Computed values

Crystal & Symmetry & Case & Functional & Remark & ΔE$_{sub}$ [eV] \\
\hline
GeSi$_2$ & P3m1 & substitutional Sb on the Ge site (site 1 of 4), 1 out of 12 & PET-OMat-S (machine-learned potential) & - & 0.90 \\
ordered GeS$_{0.5}$Se$_{1.5}$ & C2 & substitutional P on the Se site (site 1 of 2), in-plane biaxial strain of +2%, (100)-oriented ({001} in the tetragonal setting), 1 of 18 sites doped & RPBE & doubtful: it includes the strain energy of another functional's geometry & 1.41 \\